First-principles data

Formula	System	Method	Remark	⁶⁷Zn quadrupolar coupling constant C_Q [MHz]
amorphous Ga-Zn oxide (Ga:Zn = 1:5)	Zn atom (bonded to 4 O; 3.76 Å from the defect) at interstitial H (charge -1; as H on metal; nearest metals Zn at 1.6 Å, Zn at 1.7 Å, Zn at 2.8 Å, Zn at 3.1 Å and Zn at 3.2 Å)	HSE06 on r2SCAN geometries	such values missed their lab check; a learned potential made the glass; usually not the lowest form at this charge; includes a lasting rearrangement of the glass	45.9